DFT results

Within PBEsol, Nb2Pt [I4/mcm] is found to have a volume of 17 Å³/atom.
Au3InBiSb [Amm2] was studied in PBEsol, where its volume equals 23 Å³/atom.